DFT results

GaAs/Ge(001) heterojunction with B replacing an interfacial Ge atom, 1.55×10¹⁴ cm⁻²
functional: r2SCAN
segregation energy from bulk Ge: -0.05 eV

hexagonal BN(0001) on top of orthorhombic InGaN2(010) [wurtzite (10-10)]
functional: r2SCAN+rVV10
W_sep: 0.55 J/m2
shortest distance across the interface: 1.69 Å
interfacial dipole: 0.00 eV

Pnma HfSi(001) on P63mc CdS(11-20)
functional: r2SCAN+rVV10 with HSE06 band edges
remark: this method failed a lab check: a barrier's change between two metals on one substrate
φBn: 0.26 eV
φBp: 1.94 eV

Mg2SiO4(100)/Sn(100) interface
functional: r2SCAN+rVV10
remark: this method failed a lab check: a work of adhesion's change between two substrates
W_sep: 0.56 J/m2
interfacial work of adhesion (bounded above by 2γ of the metal): 0.56 J/m2
Young's contact angle: 93 degrees

trigonal BaMg2Sb2(0001)/orthorhombic Sb2Se3(100) interface
functional: r2SCAN+rVV10 with HSE06 band edges
band offset VBM(BaMg2Sb2) − VBM(Sb2Se3): 1.27 eV
band offset CBM(BaMg2Sb2) − CBM(Sb2Se3): 1.09 eV

hexagonal CaTa4O11(10-12) on top of tetragonal Ba2CaWO6(112)
functional: r2SCAN+rVV10
W_sep: 1.76 J/m2
shortest distance across the interface: 1.86 Å
interfacial dipole: 1.46 eV

hexagonal NiSb(10-10) contact to orthorhombic GeAsSe(001)
functional: r2SCAN+rVV10 with HSE06 band edges
remark: this method failed a lab check: a barrier's change between two metals on one substrate
φBn: 0.85 eV
φBp: 1.43 eV

trigonal HfTe2(0001) contact to hexagonal WSe2(0001)
functional: r2SCAN+rVV10 with HSE06 band edges
remark: this method failed a lab check: a barrier's change between two metals on one substrate
φBn: 1.00 eV
φBp: 0.42 eV